Computed values

When Zn diffusion along the Σ13 (320)[001] symmetric tilt grain boundary in fcc Cu is calculated with RPBE (remark: the same calculation in r2SCAN missed its lab check), the E_seg relative to the most stable bulk Cu site (negative = bound) is -0.16 eV.